Computed values

PBE0 predicts that orthorhombic Li2CoSiO4 (Pmn21, orthorhombic) has a bandgap calculated with the PBE0 hybrid functional of 5.77 eV.